DFT results

Task: estimate the PBE result for a S-on-N substitution in Ti2MoCN2 [P-6m2] (1 in 8) (remark: doubtful: it includes the strain energy of another functional's geometry).
Answer: ΔE$_{sub}$ 1.57 eV

Task: estimate the PBE result for a Ge substitutional on Al (4-fold site) in SrAl$_4$ [I4/mmm] (1 in every 20 substituted) (remark: doubtful: it includes the strain energy of another functional's geometry).
Answer: ΔE$_{sub}$ -0.01 eV

Q: What does PBE+D3(BJ) give for a Zn substitutional on Ga in β-gallium selenide (1 in every 16 substituted) (remark: doubtful)?
A: The ΔE$_{sub}$ is 0.76 eV.

Q: What does SevenNet-l3i5 (machine-learned potential) give for an In substitutional on Si in SiGe$_{11}$ [P3m1] (1 in every 4 substituted)?
A: The ΔE$_{sub}$ is 0.40 eV.

Task: estimate the PET-OMat-S (machine-learned potential) result for a Ga substitutional on Ni in NiRuCuAl [F$\bar{4}$3m] (1 in every 8 substituted).
Answer: ΔE$_{sub}$ -0.67 eV

Q: What does PBE give for a Sn substitutional on Ga in ordered Ga$_{0.5}$Al$_{0.5}$As [Pmn2$_1$] (1 in every 8 substituted) (remark: doubtful)?
A: The ΔE$_{sub}$ is 1.41 eV.

Q: What does PBE give for In substituting for Zn in SrPdZnSi2 [I-4m2] (1 in 5)?
A: The ΔE$_{sub}$ is 0.46 eV.

Q: What does r2SCAN give for a Cu substitutional on Zn in Mg$_3$Zn$_2$CdO$_6$ [P31m] (1 in every 6 substituted)?
A: The ΔE$_{sub}$ is 2.74 eV.

Task: estimate the LDA result for a Ga substitutional on Ta in WTaS$_2$Se$_2$ [P$\bar{6}$m2] (1 in every 4 substituted) (remark: doubtful: it includes the strain energy of another functional's geometry).
Answer: ΔE$_{sub}$ 4.00 eV

Task: estimate the MACE-MPA-0 (machine-learned potential) result for a Li substitutional on Zn (site 1 of 5) in MgZn$_5$O$_6$ [Cm] (1 in every 15 substituted).
Answer: ΔE$_{sub}$ -0.51 eV

Q: What does PET-OMat-S+D3(BJ) (machine-learned potential) give for an As substitutional on S in 2H-molybdenum disulfide [P6$_3$/mmc] ((0001)-oriented, in-plane biaxial strain of +3.6%, 1 of 16 sites doped)?
A: The ΔE$_{sub}$ is 1.58 eV.

Q: What does PBEsol give for an In substitutional on Ge in ordered RuGe$_{0.25}$Si$_{0.75}$ [R3] (1 in every 4 substituted)?
A: The ΔE$_{sub}$ is 1.56 eV.

Q: What does rev-vdW-DF2 give for O substituting for C (site 1 of 2) in graphite (C) [P63/mmc] (1 in 36) (remark: doubtful: it includes the strain energy of another functional's geometry)?
A: The ΔE$_{sub}$ is 2.70 eV.

Q: What does LDA give for a W substitutional on Nb in VNbS$_4$ [P$\bar{6}$m2] (1 in every 4 substituted) (remark: doubtful: it includes the strain energy of another functional's geometry)?
A: The ΔE$_{sub}$ is 0.50 eV.

Q: What does PET-OMAD-S (machine-learned potential) give for a Sn substitutional on As (next to 3 Ga and 1 In) in In$_2$GaSbAs$_2$ [P3m1] (1 in every 8 substituted)?
A: The ΔE$_{sub}$ is 0.62 eV.

Q: What does LDA give for an I substitutional on Se in Pb$_3$S$_2$Se [I4/mmm] (1 in every 5 substituted) (remark: doubtful: it includes the strain energy of another functional's geometry)?
A: The ΔE$_{sub}$ is 0.43 eV.